r²SCAN ΔSCF on r²SCAN+rVV10 geometries run on bare Co(0001), C atom (bonded to H, 2 C and Hf; one of 10 alike) of intact adsorbed HfCp2Cl2, coverage 1.19 per nm² (remark: not checked against measurements; the hole is probably overscreened in this small cell; a charge-transfer final state, so the main line may lie higher) finished: core-level C 1s binding-energy shift (relative to C bonded to H, 2 C and Hf in gaseous HfCp2Cl2, after adding the adsorbate-free surface's work function) = -0.41 eV, final-state (screening) part of the C 1s shift (relative to C bonded to H, 2 C and Hf in gaseous HfCp2Cl2, after adding the adsorbate-free surface's work function) = -1.93 eV
optB88-vdW on rev-vdW-DF2 geometries run on bare β-Ga2O3(010), ordered monolayer of the carboxylic acid C7H6O2 (R-COOH → RCOO* + H*, R = phenyl, H* on a surface anion) (remark: not checked against measurements; the uncoated surface has a lower, rebuilt form; a small difference, which magnifies errors) finished: reaction energy ΔEr per molecule inserted into the monolayer (from 1.46 to 2.91 molecules/nm², negative if downhill) = -2.6 eV, reaction energy ΔEr per molecule inserted into the monolayer (from 2.91 to 4.37 molecules/nm², negative if downhill) = -2.7 eV
PBEsol ΔSCF on HSE06 geometries run on amorphous HfO2 on amorphous In2O3, O atom (bonded to 2 Hf at 2.02 to 2.06 Å and 1 In at 2.04 Å; 3.1 Å from the defect's centre; 1.2 Å into the amorphous HfO2 from the interface) at interstitial H (charge +1; 1.0 Å into the amorphous In2O3 from the interface) in a stack (remark: atoms' shifts narrowly missed their lab check; one small model of the interface; includes this model's interface dipole) finished: O 1s binding energy shift relative to the average inside the defect-free amorphous In2O3 = 0.40 eV, initial-state part of ΔEB(O 1s) w.r.t. the mean EB of interior sites in amorphous In2O3 with the defect absent = -0.08 eV, final-state term in ΔEB(O 1s), taking the interior mean of the defect-free amorphous In2O3 as zero = 0.48 eV
optB88-vdW//rev-vdW-DF2 run on reaction Ru(C6H6)(chd)* → Ru(chd)* + C6H6* on Ru(10-11), chd: 1,3-cyclohexadiene (remark: this method puts whole depositions too far uphill; an adsorbate's ring lies on the surface, and has nearly left its metal) finished: reaction energy for separately adsorbed reactants and products = -3.18 eV
TASK on r²SCAN+rVV10 geometries run on a shorted capacitor of polar (Pca21) Hf0.5Zr0.5O2 (111) between Ru(0001) electrodes, 6 cation planes thick, ordered alloy, hcp Ru strained to fit the film, abrupt single-domain model, polarization counted from cubic fluorite, with Mo in place of all the outermost cations and 1 O added for each outermost cation at its top interface, at the bottom electrode (remark: the same calculation in r2SCAN+rVV10 missed its lab check; rough, as the potential in the film isn't linear; includes any change in the interface's bonding) finished: n-type Schottky barrier for P away from the electrode relative to P toward it = -0.11 eV
PBEsol on HSE06 geometries run on alpha-Al2O3 (R-3c), Hf on Al's site next to a vacancy of Al, charge -1, spin 1/2, about C1 symmetry, nucleus: Hf with 6 O at 1.89 to 2.23 Å, part of the defect, 7.06 Å from the atom with the most spin (remark: the isotropic part lacks core polarization) finished: ¹⁷⁷Hf isotropic hyperfine parameter a_iso = -0.26 MHz, ¹⁷⁷Hf anisotropic hyperfine parameter b (A∥ = a + 2b) = 0.17 MHz
HSE06 run on near-interface V_Si in the Si(001)/SiO2 system, interface model 3, Si side of interface 1, 4.9 Å in, site bound to 4 Si (remark: one site in one model; a nearby site is lower; a lower state of another sort isn't counted; a broken-symmetry spin state; this method missed its lab check) finished: vertical (Franck–Condon) transition level from charge state 0 to -1, above EV of Si = 0.86 eV, relaxation energy after the vertical transition from charge 0 to -1 = 0.20 eV, vertical (Franck–Condon) transition level from charge state -1 to 0, above EV of Si = 0.48 eV, relaxation energy after the vertical transition from charge -1 to 0 = 0.18 eV, configuration-coordinate difference ΔQ between the 0 and -1 charge states = 1.9 amu^½ Å
r2SCAN run on HfO2:(Ca,Nb) in the polar Pca2₁ phase, on 6.25% and 12.5% of cation sites respectively, zero external stress, single Hf26Nb4Ca2O64 SQS cell, concerted ferroelectric switching via tetragonal geometry (remark: the same calculation in r2SCAN+rVV10 missed its lab check; the tetragonal structure is distorted; real films switch at far lower fields) finished: intrinsic coercive field from the maximum slope of the switching path, forward = 13.9 MV/cm, ideal coercive field from the steepest point of the switching energy profile, backward = 14.5 MV/cm
PBEsol run on Sn-doped Σ9 (114)[1-10] symmetric tilt grain boundary of fcc Rh, 1.23 nm² per solute atom (remark: only its sign in r2SCAN was checked against measurements; the fracture surfaces are metastable) finished: solute-induced change in the work of separation per solute atom in the Rice-Wang model, lowest-energy site on either fracture surface (negative = embrittling) = -1.28 eV
optB88-vdW//rev-vdW-DF2 run on the reaction Si2H6* → SiH3SiH2* + H* on Si-terminated TaSi2(10-12) precovered with 15.7 F per nm², 1.53 nm² cell (remark: the same calculation in rev-vdW-DF2 missed its lab check on clean surfaces' barriers; the surface itself rearranges; the layer rearranges into a lower form than its reference; it may split as it lands; the layer has a lower arrangement that the search missed; counts from the reactant's rearranged layer; the search may have missed a lower arrangement of the layer; may include a further rebuilding of the surface) finished: forward barrier Ea,fwd, referenced to the adsorbed reactant = 0.85 eV
BEEF-vdW on rev-vdW-DF2 geometries run on bare Au(111) surface, ordered monolayer of the sulfonic acid C8H18O3S (R-SO3H → RSO3* + ½ H2, R = octyl), 3.43 molecules per square nanometre, with 1 in the computational cell (remark: not checked against measurements; without the herringbone reconstruction) finished: SAM formation energy per molecule vs the unfunctionalized surface and gas-phase precursor (negative if exothermic) = -0.28 eV, surface work function prior to functionalisation = 5.35 eV
r²SCAN+rVV10 with HSE06 band edges + a polaron self-interaction correction run on In3AlAs4 (P-43m), K on Al's site, an ordered alloy, in the growth that favours it most, with chemical potentials relative to the elements of -1.23 eV for K and -1.1 eV for Al (remark: not converged with the cell's size; not checked against measurements) finished: E_form at the VBM (q = -1) = 3.48 eV, energy of defect formation with the Fermi level at the gap centre = 2.96 eV
PBEsol run on a 3-atom Nb cluster on monolayer 1T-SnS2, lowest form found, including any reaction with the surface (remark: the same calculation in r2SCAN+rVV10 missed its lab check; it reacts with the surface, and a lower structure may well be missing) finished: −E_form per atom of the adsorbed cluster, relative to isolated adatoms (positive = stable) = 1.20 eV, per-atom energy with the bulk metal as zero = -0.35 eV
harmonic transition-state theory on RPBE//rev-vdW-DF2 run on AlClI* → AlI* + Cl* step on a η2-CuAl(001) slab with Al/Cu termination, Miller indices referred to axes b < c < a finished: log10 of the forward rate constant in s⁻¹ at 200 °C = 8.1, log10 of the forward rate constant in s⁻¹ at 300 °C = 8.9, log10 of the forward rate constant in s⁻¹ at 400 °C = 9.5, log₁₀(k_−1/s⁻¹), reverse step, per site with θ = 1 for each reacting adsorbate, T = 300 °C = 7.2
PW6B95-D3(BJ)//ωB97X-D3(BJ) run on gaseous Ni(EtCp)(CH3) (remark: the singlet is spin-contaminated, so the true gap may be twice this) finished: relative energy of the singlet (triplet taken as zero) = 35.8 kJ mol⁻¹
r2SCAN run on tetragonal (P42/nmc) Hf0.5Zr0.5O2 with Gd on 6.25% of the cation sites, Ti on 3.12% of the cation sites and compensating vacancies on 1.56% of the O sites, stress-free, one quasi-random Zr15Hf14Gd2TiO63 cell (remark: not checked against measurements) finished: tr(ε∞)/3 = 4.89
transition-state theory with Eckart tunneling on PBE0-D3(BJ)//ωB97X-D3(BJ) run on gas-phase reaction HfCpCl3 + cyclo[CH2SiH2CH2SiH2] → Hf(CH2SiH2CH2SiH2(cyclo[CHCHCHCHCH]))Cl3, second reactant: a molecular model of a carbosilane ring of two Si; surface modeled: a low-k organosilicate (remark: not checked against measurements; another of the model's groups binds in the highest saddle, which may lie too low) finished: common logarithm of the high-pressure limiting rate coefficient in cm³ molecule⁻¹ s⁻¹ at 100 °C = -42.7, common logarithm of the high-pressure limiting rate coefficient in cm³ molecule⁻¹ s⁻¹ at 200 °C = -37.1, common logarithm of the high-pressure limiting rate coefficient in cm³ molecule⁻¹ s⁻¹ at 300 °C = -33.5, common logarithm of the high-pressure limiting rate coefficient in cm³ molecule⁻¹ s⁻¹ at 400 °C = -30.8
PBEsol run on scandium-doped zinc blende Zn0.67Mg0.33O, 8.33% of cation sites, with vacancy compensation on 4.17% of cation sites, cell and ions relaxed to zero stress, single Zn26Mg16Sc4O48 SQS cell (remark: not checked against measurements) finished: ΔE vs. wurtzite (B4) = 50.9 meV per formula unit
HSE06 on r²SCAN+rVV10 geometries run on polar orthorhombic (Pca21) ZrO2 with Er on 6.25% of the cation sites and compensating vacancies on 1.56% of the O sites, ε = -2% (biaxial), (111) film, Zr30Er2O63 SQS supercell, uniform P reversal, oxygen moving across the cation planes via a Pbcm structure (remark: 4f levels left out) finished: calculated Eg (at the transition state) = 4.57 eV
PBEsol on r²SCAN geometries run on interstitial Pt in amorphous Ta36Si14N50, largest-void insertion with ionic relaxation, mean of the per-site values (remark: not checked against measurements; a learned potential made the glass; the glass settled further at some sites; an estimate, as the glass settled further at some sites) finished: solution energy referenced to bulk Pt = 0.22 eV
r²SCAN+rVV10 run on p(2×2) buckled-dimer reconstruction of clean Ge(100), band of the C-H stretch of CH3 bonded to N (the higher in wavenumber of 2 such; 2 modes per cell) at the reacting site after the step SiMe3(NMe2) → SiMe3* + NMe2*, computational cell 1.3 nm² in area (remark: the product may have lower forms) finished: lowest harmonic frequency in the band = 2993 cm-1, harmonic frequency ω of the band's highest-frequency mode = 3003 cm-1
r²SCAN+rVV10 run on hydrogenated amorphous silicon carbide (SiC:H) with 42% H (modelled as Si40C44H60), reaction Si-C + HBr → Si-Br + H-C of one molecule with one Si-C bond, at one 1.88 Å bond picked for a low transition state, with the attacked Si bonded to 3 C and 1 Si, and the leaving C to 2 H and 2 Si at angles of 111°, 111° and 112° to the bond, at the transition state (remark: the glass is a bond-switching model) finished: ν_imag (rest of the glass frozen) = 343 cm-1, Si–C distance (attacked atom to leaving atom) = 2.13 Å, Si–Br distance (attacked atom to the molecule's Br) = 3.29 Å, interatomic distance between the reacting molecule's Br and the migrating H = 1.91 Å, distance d(C–H) between the leaving and transferred atoms = 1.28 Å
r²SCAN+rVV10 run on amorphous SiO2 surface with 4.1 OH groups per nm², gain peak (mostly the O-H stretch of OH bonded to Si; the higher in wavenumber of 2 such) in the infrared difference spectrum (after less before, reacting groups only, field normal to the surface, 20 cm-1 line width) of the step O-H* + O-Ru(C5H5)* → (O)2Ru* + CpH (earlier: RuCp2 binds at O-H and loses Cp as CpH), computational cell 1.5 nm² in area (remark: such values missed their lab check in r2SCAN+rVV10; one small patch, and a learned potential made the glass; the product may have lower forms) finished: harmonic normal-mode frequency = 3863 cm-1
r2SCAN run on interstitial H in amorphous In-Sn-Zn oxide (In:Sn:Zn = 1:1:1), charge -1, as a hydroxyl whose O is bonded to Zn at 1.95 Å, In at 2.27 Å, In at 2.44 Å, with the next O 1.98 Å from H (remark: a learned potential made the glass; this method's wavenumbers just missed their lab check) finished: harmonic O-H stretching frequency = 3514 cm-1, bond length d(O-H) = 0.976 Å, net atomic charge of H from Bader analysis = 0.60 e